We ran r2SCAN+rVV10 on the reaction O-H* + Si2Cl6 → O-Si(SiCl3)Cl2* + HCl on methylated amorphous SiO2 with 2.8 × 10¹⁴ Si-CH3/cm² and 1.4 × 10¹⁴ OH/cm² (SiOCH model) (slab cell with a surface area of 1.45 nm²) (remark: one patch of a glass that a learned potential made; the slab may have a lower form) and found that its H–Cl separation at the saddle point for the bond that forms is 1.80 Å, its Si–O separation at the saddle point for the bond that forms is 1.78 Å, its O–H separation at the saddle point for the bond that breaks is 1.04 Å, its Si–Cl separation at the saddle point for the bond that breaks is 2.50 Å, its minimum possible magnitude of the transition state's imaginary frequency is 109 cm⁻¹ and its ZPE correction to E_TS (reference: separated reactants) is -0.02 eV.